Simulation summary

We ran r²SCAN on Ta at the Σ5 (210)[001] symmetric tilt grain boundary in fcc Cu (one solute atom per 0.86 nm²) (remark: this method missed its lab check) and found that its segregation energy at the most stable site, relative to a substitutional site in bulk Cu (negative = favorable segregation) is -0.55 eV.